the ionizing electron–BH(NH$_{3}$) collision producing BH + NH$_{3}$⁺ + 2e in the gas phase was studied in B2GP-PLYP-D3(BJ)//ωB97X-D3(BJ) (remark: not checked against measurements; a ground state's spin is unsure), where its thermodynamic threshold (T = 0 K) equals 10.71 eV.

Within PBE0-D3(BJ)//ωB97X-D3(BJ), the gas-phase dissociative ionization e⁻ + SiH(NMe2)2 → SiH(NMe2) + NMe2⁺ + 2 e⁻ (remark: not checked against measurements; a ground state's spin is unsure; the ion is taken intact, though it has a lower isomer) is found to have a thermodynamic threshold (T = 0 K) of 10.94 eV.

the gas-phase ion-pair formation e⁻ + Co(CO)(NO)(SMe2) → Co(NO)(SMe2)⁻ + CO⁺ + e⁻ was studied in PBE0-D3(BJ)//ωB97X-D3(BJ) (remark: not checked against measurements), where its thermodynamic threshold (T = 0 K) equals 15.42 eV.

the gas-phase dissociative electron attachment e⁻ + Ru(allyl)Br → RuBr⁻ + allyl was studied in ωB97M-V//ωB97X-D3(BJ) (remark: not checked against measurements), where its thermodynamic threshold (T = 0 K) equals 1.61 eV.